Computed values

r2SCAN+rVV10 run on (Be, Sn)-codoped w-AlN with Be on 4.17% and Sn on 4.17% of cation sites, fully relaxed Al44Be2Sn2N48 supercell, one special quasi-random structure finished: ε⊥^S (static, E ⊥ c) = 8.11, ε33^S (static) = 9.52
HSE06 run on Lu-substituted wurtzite Al0.83Sc0.17N (4.17% cation-site substitution), fully relaxed Al38Sc8Lu2N48 supercell, one special quasi-random structure finished: ε⊥^S (static, E ⊥ c) = 8.72, ε33^S (static) = 11.06
r2SCAN run on Sn-doped wurtzite Zn0.67Mg0.33O with Sn on 4.17% of cation sites and charge-compensating vacancies on 4.17% of cation sites, fully relaxed Zn28Mg16Sn2O48 supercell, one special quasi-random structure (remark: not checked against measurements) finished: ε⊥^S (static, E ⊥ c) = 7.34, ε33^S (static) = 10.27
r2SCAN+rVV10 run on wurtzite AlN with Zn on 8.33% of the cation sites and Zr on 8.33% of the cation sites, (0001) film at -3% biaxial strain, one quasi-random Al40Zn4Zr4N48 cell (remark: not checked against measurements) finished: ε⊥^S (static, E ⊥ c) = 8.55, ε33^S (static) = 10.85
LDA run on wurtzite GaN with Er on 16.7% of the cation sites, stress-free, one quasi-random Ga40Er8N48 cell (remark: not checked against measurements) finished: ε⊥^S (static, E ⊥ c) = 10.55, ε33^S (static) = 12.34
HSE06 run on wurtzite AlN with Zn on 8.33% of the cation sites and Hf on 8.33% of the cation sites, stress-free, one quasi-random Al40Zn4Hf4N48 cell finished: ε⊥^S (static, E ⊥ c) = 8.48, ε33^S (static) = 11.34
PBEsol run on wurtzite AlN with Zn on 12.5% of the cation sites and Sn on 12.5% of the cation sites, stress-free, one quasi-random Al36Zn6Sn6N48 cell finished: ε⊥^S (static, E ⊥ c) = 9.54, ε33^S (static) = 11.36
r2SCAN+rVV10 run on wurtzite Al0.67Sc0.33N with Ca on 4.17% of the cation sites and Ti on 4.17% of the cation sites, stress-free, one quasi-random Al28Sc16Ti2Ca2N48 cell finished: ε⊥^S (static, E ⊥ c) = 9.94, ε33^S (static) = 13.72
LDA run on wurtzite AlN with Lu on 16.7% of the cation sites, stress-free, one quasi-random Al40Lu8N48 cell finished: ε⊥^S (static, E ⊥ c) = 8.92, ε33^S (static) = 11.11
PBEsol run on Sc-substituted wurtzite GaN (41.7% cation-site substitution), (0001) growth plane, +3% biaxial strain, disorder represented by a single quasi-random Ga28Sc20N48 supercell (remark: not checked against measurements) finished: ε⊥^S (static, E ⊥ c) = 12.29, ε33^S (static) = 18.80
HSE06 run on wurtzite GaN with Zn on 25% of the cation sites and Zr on 25% of the cation sites, stress-free, one quasi-random Ga24Zn12Zr12N48 cell (remark: not checked against measurements) finished: ε⊥^S (static, E ⊥ c) = 11.57, ε33^S (static) = 20.65
LDA run on wurtzite Al0.67Sc0.33N with Y on 16.7% of the cation sites, (0001) film at +2% biaxial strain, one quasi-random Al24Sc16Y8N48 cell (remark: not checked against measurements) finished: ε⊥^S (static, E ⊥ c) = 11.47, ε33^S (static) = 21.84
r2SCAN+rVV10 run on Y-substituted wurtzite Al0.75Sc0.25N (16.7% cation-site substitution), fully relaxed Al28Sc12Y8N48 supercell, one special quasi-random structure finished: ε⊥^S (static, E ⊥ c) = 10.32, ε33^S (static) = 14.37
r2SCAN run on (Zn, W)-codoped w-AlN with Zn on 25% and W on 8.33% of cation sites, fully relaxed Al32Zn12W4N48 supercell, one special quasi-random structure (remark: the gap is narrow, which makes responses unsure) finished: ε⊥^S (static, E ⊥ c) = 10.52, ε33^S (static) = 11.91
r2SCAN+rVV10 run on (Li, Ti)-codoped w-GaN with Li on 12.5% and Ti on 25% of cation sites, fully relaxed Ga30Ti12Li6N48 supercell, one special quasi-random structure (remark: not checked against measurements) finished: ε⊥^S (static, E ⊥ c) = 11.43, ε33^S (static) = 16.18
r2SCAN+rVV10 run on Sb-substituted wurtzite AlN (16.7% cation-site substitution), fully relaxed Al40Sb8N48 supercell, one special quasi-random structure finished: ε⊥^S (static, E ⊥ c) = 14.95, ε33^S (static) = 18.22
LDA run on wurtzite AlN, stress-free finished: ε⊥^S (static, E ⊥ c) = 8.05, ε33^S (static) = 9.53
r2SCAN+rVV10 run on wurtzite AlN with Y on 16.7% of the cation sites, (0001) film at -2% biaxial strain, one quasi-random Al40Y8N48 cell (remark: not checked against measurements) finished: ε⊥^S (static, E ⊥ c) = 8.98, ε33^S (static) = 10.79
LDA run on (Mg, Hf)-codoped w-Al0.75Sc0.25N with Mg on 8.33% and Hf on 8.33% of cation sites, fully relaxed Al28Sc12Hf4Mg4N48 supercell, one special quasi-random structure finished: ε⊥^S (static, E ⊥ c) = 9.85, ε33^S (static) = 14.78
LDA run on Ga-substituted wurtzite Al0.67Sc0.33N (8.33% cation-site substitution), (0001) growth plane, -1% biaxial strain, disorder represented by a single quasi-random Al28Sc16Ga4N48 supercell (remark: not checked against measurements) finished: ε⊥^S (static, E ⊥ c) = 9.85, ε33^S (static) = 12.95
PBEsol run on Ge-doped wurtzite Al0.67Sc0.33N with Ge on 18.8% of cation sites and charge-compensating vacancies on 6.25% of cation sites, fully relaxed Al20Sc16Ge9N48 supercell, one special quasi-random structure finished: ε⊥^S (static, E ⊥ c) = 10.82, ε33^S (static) = 16.92
PBEsol run on (Mg, Hf)-codoped w-AlN with Mg on 12.5% and Hf on 12.5% of cation sites, fully relaxed Al36Mg6Hf6N48 supercell, one special quasi-random structure finished: ε⊥^S (static, E ⊥ c) = 9.17, ε33^S (static) = 12.88
LDA run on (Mg, Zr)-codoped w-AlN with Mg on 16.7% and Zr on 16.7% of cation sites, (0001) growth plane, +3% biaxial strain, disorder represented by a single quasi-random Al32Mg8Zr8N48 supercell (remark: not checked against measurements) finished: ε⊥^S (static, E ⊥ c) = 10.25, ε33^S (static) = 16.73
r2SCAN run on w-GaN with 6.25% O on the anion sublattice and 2.08% compensating vacancies on the cation sublattice, no applied stress or strain, modeled with a Ga47N45O3 cell (remark: not checked against measurements) finished: ε⊥^S (static, E ⊥ c) = 9.40, ε33^S (static) = 10.58